DFT results

compound	case	method	remark	result
gaseous SiMe3(NH2)	name: aminotrimethylsilane	ωB97M-V//ωB97X-D3(BJ)	-	N 2p share of the orbital emptied by vertical ionization 65 %; C 2p share of the orbital emptied by vertical ionization 26 %; root-mean-square radius of the orbital emptied by vertical ionization 1.8 Å
the reaction Cu(CH3C(O)CHC(CH2)O)(acac)* → Cu(acac)* + CH3C(O)CHC(CH2)O* on Cu(111)	acac: acetylacetonate	rev-vdW-DF2	-	Cu-O distance in the transition state (breaking bond) 2.60 Å; magnitude of the transition state's imaginary frequency (rigid slab) 33 cm-1; net Bader charge on the adsorbate in the transition state -1.06 e; zero-point correction to the forward barrier -0.01 eV
Ru(0001) with a quarter monolayer of atomic oxygen adsorbed at hcp hollows in a (2×2) arrangement	C atom (in C8H10O2Ru; bonded to 2 H, C and Ru; one of 2 alike) of the adsorbed product of the step Ru(dmbd)(CO)3 → Ru(dmbd)(CO)2* + CO* (dmbd = 2,3-dimethylbutadiene), coverage 0.99 per nm²	PBEsol ΔSCF on r2SCAN+rVV10 geometries	not checked against measurements; the product may have lower forms	core-level C 1s binding-energy shift (relative to C bonded to 2 H, C and Ru in gaseous Ru(dmbd)(CO)3, after adding the adsorbate-free surface's work function) -1.06 eV
reaction 13 NiSi(s) + Ni(CO)4(g) → 7 Ni2Si(s) + 2 SiO2(s) + 4 SiC(s)	-	optB88-vdW//rev-vdW-DF2	this method missed its lab check, putting depositions too far uphill	electronic reaction energy -12.99 eV; reaction free energy with each gas at 1 bar (200 °C) -11.25 eV; reaction free energy with each gas at 1 bar (300 °C) -10.92 eV; reaction free energy with each gas at 1 bar (400 °C) -10.56 eV
(100) surface of Si0.5Ge0.5 with each dimer capped by OH at silicon and H at germanium, the groups alternating sides along the row	surface Si atom (bonded to O and 3 Ge; 1.5 Å below the surface's top heavy atom)	r2SCAN+rVV10	one random arrangement of the alloy	bond length Si-O 1.66 Å; shortest bond length Si-Ge 2.39 Å; longest bond length Si-Ge 2.46 Å
the reaction SiF3I* → SiF2I* + F* on Ni-terminated δ-Ni2Si(100) (axes b < a < c)	-	harmonic transition-state theory on RPBE//rev-vdW-DF2	DFT didn't follow the whole path	log10 of the forward rate constant in s⁻¹ (200 °C) 1.9; log10 of the forward rate constant in s⁻¹ (300 °C) 3.7; log10 of the forward rate constant in s⁻¹ (400 °C) 5.0; log10 of the reaction probability per collision from the gas (300 °C) -12.2
bare C54-phase TiSi2(001)	O atom (bonded to Mo, and to Si and Ti of the surface) of intact adsorbed MoO2Cl2, coverage 0.64 per nm²	PBEsol ΔSCF on r2SCAN+rVV10 geometries	its lab check passed, but had no case like this; the thin slab distorts; the surface is metastable, as it has a lower form; partly dissociated, with a bond stretched by over 18%; at best metastable, as a reacted form is lower	core-level O 1s binding energy (from the Fermi level, calibrated to one measured line) 530.24 eV
bare Rh(111)	surface Rh atom (bonded to H and 9 Rh, and to C of the adsorbate; 0.1 Å above the adsorbate-free surface's top heavy atom; one of 2 alike) beside intact adsorbed Ru(EtCp)2, coverage 1.01 per nm²	r2SCAN ΔSCF on r2SCAN+rVV10 geometries	its lab check passed, but had no case like this; partly dissociated, with a bond stretched by over 18%	core-level Rh 3d5/2 binding energy (from the Fermi level, calibrated to one measured line) 306.93 eV; core-level Rh 3d5/2 binding-energy shift (relative to the substrate's own line) -0.29 eV; initial-state part of the Rh 3d5/2 shift (relative to the substrate's own line) -0.40 eV; final-state (screening) part of the Rh 3d5/2 shift (relative to the substrate's own line) 0.11 eV
α-cristobalite SiO2(101) with single silanols (one OH per surface Si) at 4.9 per nm²	reaction O-H* + Si(OEt)4 → O-Si(OEt)3* + EtOH (first ligand exchange), 1.63 nm² cell	r2SCAN+rVV10	-	Bader charge of the reacting H atom at the transition state 0.65 e; Bader charge of the reacting Si atom at the transition state 3.31 e
reactant complex of the gas-phase abstraction Ru(EtCp)(dmpd) + H → Ru(cyclo[C(CH2CH2)CHCHCHCH])(dmpd) + H2	doublet; dmpd: 2,4-dimethylpentadienyl	PBE0-D3(BJ)//ωB97X-D3(BJ)	not checked against measurements	enthalpy at 298 K relative to the separated reactants -73.5 kJ/mol
gas-phase ion-pair dissociation e⁻ + BCl2Br → BClBr⁺ + Cl⁻ + e⁻	-	r2SCAN-D4//ωB97X-D3(BJ)	not checked against measurements	thermochemical threshold energy at 0 K 8.70 eV
surface reaction CH2OH(ads) → CH2(ads) + OH(ads) on IrAl(110)	-	non-spin-polarized r2SCAN+rVV10//rev-vdW-DF2 in VASP	the same calculation in rev-vdW-DF2 missed its lab check; these minima needn't be the lowest	forward barrier from the local minimum just before the transition state 0.400 eV; reverse barrier from the local minimum just after the transition state 0.481 eV